Task: estimate the r2SCAN-D4/SMD//B3LYP-D4 result for aqueous-phase Si–N bond breaking by NH3 in silicon nitride modeled by the Si(NH2)3-N(SiH3)2 cluster (associative pathway, 3 additional explicit waters, etchant concentration 1 mol/L) (remark: this method missed its lab check; in ωB97M-V/SMD it lies below a neighboring minimum, so is no barrier from that side).
Answer: G_rel(TS2) at 25 °C (Si–N bond making, isolated reactants = 0) 63.1 kJ/mol

Q: What does LC-ωPBE-D3(BJ)/SMD//B3LYP-D4 give for Si–N bond scission by water in the aqueous phase for silicon oxynitride modeled as the Si(OSiH3)(NH2)2-NHSiH3 cluster (pure water, 3 explicit water molecules added, via the associative pathway) (remark: this method missed its lab check; in ωB97M-V/SMD it lies below a neighboring minimum, so is no barrier from that side)?
A: The ΔG‡(TS2, H transfer) measured from the separated reactants at 25 °C is 30.3 kJ/mol and the ΔG(separated reactants → H-transfer TS3) at 25 °C is 27.2 kJ/mol.

Q: What does PBE0-D3(BJ)/SMD//B3LYP-D4 give for the cleavage of the Si-N bond in Si(NHSiH3)3-NH2 (Si3N4 cluster model) by aqueous HF in the presence of HCl (1 M pre-complexed etchant, +3 explicit H2O, associative route) (remark: this method missed its lab check; in ωB97M-V/SMD it lies below a neighboring minimum, so is no barrier from that side)?
A: The ΔG‡(TS2, H transfer) measured from the separated reactants at 25 °C is -56.7 kJ/mol.

Task: estimate the PBE0-D3(BJ)/SMD//B3LYP-D4 result for Ge-O bond cleavage in GeH3-OH by HCl in aqueous solution (1 M pre-complexed etchant, +3 explicit H2O, associative route) (remark: this method missed its lab check; no saddle was found, so a constrained structure stands in for it).
Answer: ΔG_TS2 relative to the free reactants (Ge-O breaking, T = 25 °C) 3.1 kJ/mol

Q: What does r2SCAN-D4/SMD//B3LYP-D4 give for the aqueous SiH2(OH)-Ge(SiH3)3 + HF2⁻ reaction (Si–Ge cleavage, SiGe cluster model) (associative pathway, 3 additional explicit waters, etchant concentration 1 mol/L) (remark: this method missed its lab check; in ωB97M-V/SMD it lies below a neighboring minimum, so is no barrier from that side; the vibrations don't confirm a saddle)?
A: The ΔG_TS2 relative to the free reactants (Si-Ge breaking, T = 25 °C) is 22.6 kJ/mol.

Task: estimate the DLPNO-CCSD(T)/CBS//B3LYP-D4 plus ωB97M-V/SMD solvation result for the aqueous cleavage of the Si-C bond of Si(OH)2F-CH2SiH3 (a cluster model of SiC or SiCO) by acid hydrolysis with H3O⁺ (3 further explicit waters, etchant at 1 mol/L, direct path with no adduct) (remark: this method missed its lab check; no saddle was found, so a constrained structure stands in for it; probably too high, as the hydronium must stay beside the bond).
Answer: Gibbs energy of the second transition state relative to the separated reactants (Si-O forms, Si-C breaks and H transfer, 25 °C) 174.7 kJ/mol

Q: What does r2SCAN-D4/SMD//B3LYP-D4 give for the aqueous cleavage of the Si-O bond of SiH(OH)2-OSiH3 (a cluster model of hydrogen silsesquioxane) by HF (3 further explicit waters, etchant at 1 mol/L, associative path) (remark: this method missed its lab check; in ωB97M-V/SMD it lies below a neighboring minimum, so is no barrier from that side)?
A: The ΔG‡(TS2, H transfer) measured from the separated reactants at 25 °C is 30.6 kJ/mol and the ΔG‡ for Si-O bond cleavage via TS3 measured from the separated reactants at 25 °C is 34.2 kJ/mol.

Task: estimate the r2SCAN-D4/SMD//B3LYP-D4 result for Si–Ge bond cleavage in SiH2(GeH3)-GeH3 (SiGe cluster model) by HF2⁻ and NH4⁺ in aqueous solution (1 M pre-complexed etchant, +3 explicit H2O, associative route) (remark: this method missed its lab check; no saddle was found, so a constrained structure stands in for it; in ωB97M-V/SMD it lies below a neighboring minimum, so is no barrier from that side).
Answer: ΔG_TS2 relative to the free reactants (Si-Ge breaking, T = 25 °C) 84.3 kJ/mol

Q: What does PBE0-D3(BJ)/SMD//B3LYP-D4 give for the wet-etch step in which HF in water breaks the Si-Ge bond of the SiGe cluster model SiH2(OH)-Ge(GeH3)3 (associative pathway, 3 additional explicit waters, etchant concentration 1 mol/L) (remark: this method missed its lab check; in ωB97M-V/SMD it lies below a neighboring minimum, so is no barrier from that side)?
A: The ΔG_TS2 relative to the free reactants (Si-Ge breaking, T = 25 °C) is 51.3 kJ/mol.

Task: estimate the ωB97M-V/C-PCM//B3LYP-D4 result for Si-O hydrolysis in Si(NH2)(OH)2-OSiH3 (SiON cluster model, aqueous, H3PO4-assisted) (associative pathway, 3 additional explicit waters, etchant concentration 1 mol/L) (remark: this method missed its lab check; in ωB97M-V/SMD it lies below a neighboring minimum, so is no barrier from that side).
Answer: ΔG‡(TS2, H transfer) measured from the separated reactants at 25 °C 4.2 kJ/mol and ΔG(separated reactants → H-transfer TS3) at 25 °C 18.9 kJ/mol

Task: estimate the r2SCAN-D4/SMD//B3LYP-D4 result for the Si-O bond-breaking step in wet etching of SiO2 (modeled by the SiF3-OSi(OH)3 cluster) by liquid water (pure water, 3 explicit water molecules added, via the associative pathway) (remark: this method missed its lab check; in ωB97M-V/SMD it lies below a neighboring minimum, so is no barrier from that side).
Answer: ΔG‡(TS2, H transfer) measured from the separated reactants at 25 °C -4.0 kJ/mol

Task: estimate the PBE0-D3(BJ)/SMD//B3LYP-D4 result for the aqueous cleavage of the Si-Ge bond of Si(OSiH3)2(GeH3)-GeH3 (a cluster model of SiGe under its native oxide) by OH⁻ (3 further explicit waters, etchant at 1 mol/L, associative path) (remark: this method missed its lab check; in ωB97M-V/SMD it lies below a neighboring minimum, so is no barrier from that side).
Answer: ΔG_TS2 relative to the free reactants (Si-Ge breaking, T = 25 °C) 4.1 kJ/mol

Task: estimate the ωB97M-V/C-PCM//B3LYP-D4 result for the aqueous cleavage of the Ga-O bond of Ga(OH)2(H2O)-OZn(OH)(H2O)2 (a cluster model of an oxide of In, Ga, Zn or Sn, such as IGZO or ITO) by oxalic acid (plus 3 explicit H2O, etchant conc. 1 M, route beginning with attachment of the incoming group to the metal) (remark: this method missed its lab check; no saddle was found, so a constrained structure stands in for it; includes the metal's uptake of water; the metal may hold too few waters; forms with a further bridge, which can be much lower, were left out).
Answer: G_rel(TS2) at 25 °C (Ga–O bond making, isolated reactants = 0) -24.9 kJ/mol and G(TS4) − G(separated reactants) for Ga-O cleavage at 25 °C -27.5 kJ/mol

Q: What does ωB97M-V/C-PCM//B3LYP-D4 give for aqueous-phase Si–H bond scission by H2O with HF assistance in the Si model cluster Si(SiH3)3-H (associative pathway, 3 additional explicit waters, etchant concentration 1 mol/L) (remark: this method missed its lab check; in ωB97M-V/SMD it lies below a neighboring minimum, so is no barrier from that side)?
A: The Gibbs free energy ΔG at 25 °C of the second transition state, in which the Si–H bond breaks and hydrogen is transferred, referenced to infinitely separated reactants is 140.4 kJ/mol.

Q: What does ωB97M-V/C-PCM//B3LYP-D4 give for the aqueous cleavage of the Si-Si bond of Si(SiH3)(OH)2-SiH3 (a cluster model of silicon) by OH⁻ with N(CH3)4⁺ (3 further explicit waters, etchant at 1 mol/L, its parts already together, associative path) (remark: this method missed its lab check; in ωB97M-V/SMD it lies below a neighboring minimum, so is no barrier from that side)?
A: The ΔG(TS2, Si–Si cleavage) vs. separated reactants at 25 °C is -9.5 kJ/mol.

Task: estimate the r2SCAN-D4/SMD//B3LYP-D4 result for the aqueous cleavage of the Si-O bond of Si(OSiH3)3-OSiH3 (a cluster model of SiO2) by HF with H3O⁺ (3 further explicit waters, etchant at 1 mol/L, its parts already together, associative path) (remark: this method missed its lab check; in ωB97M-V/SMD it lies below a neighboring minimum, so is no barrier from that side).
Answer: ΔG‡(TS2, H transfer) measured from the separated reactants at 25 °C 64.4 kJ/mol and ΔG‡ for Si-O bond cleavage via TS3 measured from the separated reactants at 25 °C 63.2 kJ/mol